{"compound": "monoclinic Al3AsIn3P5", "space_group": "Cm", "method": "PBEsol+D3(BJ)", "remark": "doubtful: it includes the strain energy of another functional's geometry", "ΔH_mix relative to InAlAs2 (Cm) and InAlP2 (Cm) [meV per atom]": 3.306}
{"compound": "monoclinic ordered GaP0.5As0.5", "space_group": "P2", "system": "neutral As on the P site (AsP) (site 2 of 2), 32-atom cell, from the pure elements", "method": "LAK", "remark": "doubtful: it includes the strain energy of another functional's geometry", "ΔEf [eV]": 0.3}
{"compound": "hexagonal B4MgTi", "space_group": "P6/mmm", "method": "DFT-LDA", "bulk modulus B0 [GPa]": 203}
{"compound": "MnP-type CrP", "space_group": "Pnma", "system": "(010) surface, 9.1 Å film", "method": "r2SCAN meta-GGA", "remark": "doubtful", "surface energy [J/m^2]": 2.2}
{"compound": "rhombohedral Al2InO6Sc", "space_group": "R3", "system": "Ge atom occupying an Al lattice site (GeAl) (site 1 of 2), 1 in 8", "method": "MACE-MPA-0 (machine-learned potential)", "ΔE_sub [eV]": 4.1}
{"compound": "AlNbO4", "space_group": "P21", "system": "(100) surface, 14.6 Å film", "method": "GGA-PBEsol", "electron affinity [eV]": 4.9}
{"compound": "C", "system": "substitutional N (NC) in a sheet, 1 in 32", "method": "r2SCAN meta-GGA", "unit-cell edge length a [Å]": 2.451, "out-of-plane distance between the outermost atoms [Å]": 0.000, "average nearest-neighbor distance at the 3-coordinate dopant site [Å]": 1.407, "areal strain based on area per atom [%]": -0.395}
{"compound": "tetragonal Co3Ni3Pt2", "space_group": "P4mm", "method": "MACE-MPA-0 (machine-learned potential)", "polycrystalline shear modulus in the Voigt-Reuss-Hill approximation [GPa]": 106.3, "polycrystalline Young's modulus (Hill) [GPa]": 273.2, "elastic stiffness c11 [GPa]": 319.3, "elastic stiffness c12 [GPa]": 157.0, "elastic stiffness c13 [GPa]": 163.8, "elastic stiffness c33 [GPa]": 299.6}